Simulation summary

alpha-Bi2O2(SeO3) | r2SCAN shifted to the HSE06 gap + SOC | static refractive index n(0): 2.22 | ε_inf: 4.92 | index of refraction n for 589 nm light: 2.31 | double refraction at long wavelengths: 0.081 | birefringence at 589 nm: 0.095 | V_d: 19
LiMgCoF6 (space group P42nm) | r2SCAN+U shifted to the HSE06 gap | static refractive index n(0): 1.52 | ε_inf: 2.30 | index of refraction n for 589 nm light: 1.54 | double refraction at long wavelengths: 0.005 | birefringence at 589 nm: 0.005 | V_d: 33
AgBiTeSe (space group P63mc) | r2SCAN shifted to the HSE06 gap + SOC | static refractive index n(0): 4.62 | ε_inf: 21.3 | index of refraction n for 589 nm light: 4.12 | double refraction at long wavelengths: 1.026 | birefringence at 589 nm: 0.892 | threshold energy for direct absorption of 1 per micrometer: 0.65 eV
AgNbMoO6 (space group P-31c) | r2SCAN shifted to the HSE06 gap | static refractive index n(0): 2.59 | ε_inf: 6.72 | index of refraction n for 589 nm light: 3.00 | double refraction at long wavelengths: 0.111 | birefringence at 589 nm: 0.007 | threshold energy for direct absorption of 1 per micrometer: 2.25 eV